DFT results

- Rb2SrThS4 (P2/m), Ho on Th's site, in the growth that favours it most: r2SCAN+rVV10 with HSE06 band edges formation energy ΔEf with the Fermi level at the center of the bandgap 0.25 eV
- β-Si3N4 (P63/m), N vacancy, site 2c at 1/3 2/3 0.25, in the growth that favours it most: r2SCAN with HSE06 band edges (remark: further charges may be stable) formation energy ΔEf with the Fermi level at the center of the bandgap 3.55 eV
- WMoS4 (Amm2), antisite W on the Mo sublattice, in the growth that favours it most: r2SCAN+rVV10 with HSE06 band edges formation energy ΔEf with the Fermi level at the center of the bandgap 0.04 eV
- PZT 50/50 (R3m), Co interstitial, in the growth that favours it most: r2SCAN with HSE06 band edges (remark: further charges may be stable) formation energy ΔEf with the Fermi level at the center of the bandgap 1.10 eV
- Bi3(TeO6)(BO3) (P63), Nd substituting for Bi, in the growth that favours it most: r2SCAN with HSE06 band edges (remark: further charges may be stable) formation energy ΔEf with the Fermi level at the center of the bandgap 0.13 eV
- Zn8TeSe7 (F-43m), Li substituting for Zn, site 16e at 0.62 0.62 0.62, in the growth that favours it most: r2SCAN with HSE06 band edges formation energy ΔEf with the Fermi level at the center of the bandgap 0.08 eV
- CuAu-ordered InAlAs2 (P-4m2), Al vacancy, in the growth that favours it most: r2SCAN+rVV10 with HSE06 band edges (remark: further charges may be stable) formation energy ΔEf with the Fermi level at the center of the bandgap 2.59 eV
- AgCuHgSiS4 (I-4), Cu vacancy, in the growth that favours it most: r2SCAN with HSE06 band edges formation energy ΔEf with the Fermi level at the center of the bandgap 0.30 eV
- Be2SnGeAs4 (I-4), Sb on Sn's site, in the growth that favours it most: r2SCAN with HSE06 band edges formation energy ΔEf with the Fermi level at the center of the bandgap 0.78 eV
- MgZrN2 (I41/amd), Ni on Zr's site, in the growth that favours it most: r2SCAN with HSE06 band edges (remark: further charges may be stable) formation energy ΔEf with the Fermi level at the center of the bandgap 3.48 eV
- Zn7P10 (Fdd2), H interstitial, in the growth that favours it most: r2SCAN with HSE06 band edges formation energy ΔEf with the Fermi level at the center of the bandgap 1.16 eV
- cubic scandium mononitride, Si substituting for N, in the growth that favours it most: r2SCAN with HSE06 band edges (remark: further charges may be stable) formation energy ΔEf with the Fermi level at the center of the bandgap 5.25 eV
- 2H-tungsten disulphide (P63/mmc), As substituting for S, in the growth that favours it most: r2SCAN+rVV10 with HSE06 band edges formation energy ΔEf with the Fermi level at the center of the bandgap 0.21 eV
- cubic antiperovskite Na3OCl, Cl vacancy, in the growth that favours it most: r2SCAN with HSE06 band edges formation energy ΔEf with the Fermi level at the center of the bandgap -0.52 eV
- CdI2-type hafnium disulphide, Ti substituting for Hf, in the growth that favours it most: r2SCAN+rVV10 with HSE06 band edges formation energy ΔEf with the Fermi level at the center of the bandgap 0.25 eV
- digallium tritelluride (Cc), H interstitial, in the growth that favours it most: r2SCAN+rVV10 with HSE06 band edges formation energy ΔEf with the Fermi level at the center of the bandgap 1.52 eV